| crystal | symmetry | functional | result |
|---|---|---|---|
| Cd3PSb | Cmme | PBE | electronic density of states near the Fermi level (within about 0.2 eV) 0.288 states/eV per atom |
| Fe7Ge4 | P-6m2, no. 187 | AM05 | electronic density of states near the Fermi level (within about 0.4 eV) 0.904 states/eV per atom; spin polarization ratio near the Fermi energy -35.96 %; highest spin moment of any atom 2.329 μ_B |